DFT results

NbMo3S8 (niobium molybdenum sulfide) in No. 25 was studied in GFN1-xTB (tight binding), where its average DOS within approximately ±0.4 eV of the Fermi level equals 0.310 states/eV per atom.
Within DFT (r2SCAN), TiVS2Se2 in P3m1 is found to have an average DOS within approximately ±0.4 eV of the Fermi level of 0.228 states/eV per atom, a near-EF spin polarization of 2.36 % and a maximum local spin moment of 1.057 μB.
Hafnium incorporated on the yttrium sublattice in YSc2N3 (yttrium scandium nitride) in No. 164 (1 of 6 replaced) was studied in DFT (PBEsol), where its average DOS within approximately ±0.4 eV of the Fermi level equals 0.069 states/eV per atom.
Within DFT (PBEsol), intermetallic Pt6Au5Zn in No. 187 is found to have an average DOS within approximately ±0.4 eV of the Fermi level of 0.527 states/eV per atom.
Hf3Ti2N5 (hafnium titanium nitride) in No. 166 was studied in DFT (r2SCAN), where its average DOS within approximately ±0.4 eV of the Fermi level equals 0.361 states/eV per atom.
Ti2CN in R-3m was studied in AM05, where its average DOS within approximately ±0.4 eV of the Fermi level equals 0.302 states/eV per atom.
In4ScAlAs4N2 in P3m1 was studied in PBE+rVV10L, where its average DOS within approximately ±0.4 eV of the Fermi level equals 0.107 states/eV per atom.
Tantalum incorporated on the sodium sublattice in BaNaP6 (barium sodium phosphide) in No. 8 (1 of 4 replaced) was studied in DFT (PBE), where its average DOS within approximately ±0.4 eV of the Fermi level equals 0.287 states/eV per atom.